r2SCAN+rVV10 run on Br2 Cs2 F4 Ir1 (I4/mmm, tetragonal) finished: Ir–F nearest-neighbor distance = 1.94 Å, Ir–Br nearest-neighbor distance = 2.48 Å, Cs–F nearest-neighbor distance = 3.33 Å
r2SCAN meta-GGA run on FeNi2Pt9 (P4/mmm) finished: Ni–Pt nearest-neighbor distance = 2.70 Å, Fe–Pt nearest-neighbor distance = 2.73 Å, closest Pt–Pt contact distance = 2.73 Å
r2SCAN meta-GGA run on Ba1 In1 Ni1 (C2/m, monoclinic) finished: closest Ni–Ni contact distance = 2.53 Å, Ni–In nearest-neighbor distance = 2.58 Å, Ba–Ni nearest-neighbor distance = 2.99 Å
r2SCAN meta-GGA run on C3 Eu1 Na3 O9 (Ama2, orthorhombic) finished: C–O nearest-neighbor distance = 1.27 Å, Na–O nearest-neighbor distance = 2.27 Å, Eu–O nearest-neighbor distance = 2.41 Å
r2SCAN meta-GGA run on P4 Pd2 Sr1 (Fddd, orthorhombic) finished: closest P–P contact distance = 2.21 Å, Pd–P nearest-neighbor distance = 2.38 Å, Sr–P nearest-neighbor distance = 3.20 Å
r2SCAN+rVV10 run on Cs1 I6 Sn1 Tb1 (P312, trigonal) finished: Tb–I nearest-neighbor distance = 3.04 Å, Sn–I nearest-neighbor distance = 3.16 Å, Cs–I nearest-neighbor distance = 3.75 Å
r2SCAN meta-GGA run on Al4 Au3 La2 Sn1 (P-4m2, tetragonal) finished: Au–Al nearest-neighbor distance = 2.48 Å, Al–Sn nearest-neighbor distance = 2.72 Å, La–Al nearest-neighbor distance = 3.37 Å
r2SCAN+rVV10 run on Ti2TaSe6 (C2/m) finished: Ti–Se nearest-neighbor distance = 2.53 Å, Ta–Se nearest-neighbor distance = 2.57 Å
r2SCAN meta-GGA run on Mg3Pd7As4 (C2/m) finished: Pd–As nearest-neighbor distance = 2.46 Å, Mg–Pd nearest-neighbor distance = 2.77 Å, Mg–As nearest-neighbor distance = 2.78 Å
r2SCAN+U run on Mg14NiMnO16 (Pmmm) finished: Mg–O nearest-neighbor distance = 2.05 Å, Ni–O nearest-neighbor distance = 2.06 Å, Mn–O nearest-neighbor distance = 2.11 Å
r2SCAN meta-GGA run on Cr3 Ga1 N1 (P2_1/m, monoclinic) finished: Cr–N nearest-neighbor distance = 1.99 Å, Cr–Ga nearest-neighbor distance = 2.58 Å
r2SCAN meta-GGA run on C1 La5 Si3 (P6_3/mcm, hexagonal) finished: La–C nearest-neighbor distance = 2.64 Å, La–Si nearest-neighbor distance = 3.21 Å